DFT results

* alpha-Al2O3 (space group R-3c), Nb on Al's site, charge +2: GGA-PBEsol d_Nb–O (3 nearest O) 1.89 Å, radial force constant kr between Nb and each of its 3 nearest O neighbours 17.9 eV/Å², distance from Nb to each of its 4th through 6th closest O neighbors 2.05 Å, Nb–O stretching force constant for the 4th to 6th nearest O atoms 5.8 eV/Å²
* MgO (space group Fm-3m), Nb on Mg's site, neutral, 3 unpaired electrons: HSE d_Nb–O (6 nearest O) 2.20 Å, radial force constant kr between Nb and each of its 6 nearest O neighbours 7.7 eV/Å²
* β-gallium sesquioxide, Nb atom occupying a Ga lattice site (Nb_{Ga}), defect with net charge +2 on a six-coordinate (octahedral) Ga site: r²SCAN d_Nb–O (2 nearest O) 1.91 Å, radial force constant kr between Nb and each of its 2 nearest O neighbours 15.5 eV/Å², 3rd shortest Nb–O interatomic distance 1.96 Å, Nb–O bond-stretching force constant k (3rd closest O atom) 10.1 eV/Å², 4th shortest Nb–O interatomic distance 2.02 Å, spring constant along the line from niobium to the 4th closest oxygen atom 6.7 eV/Å²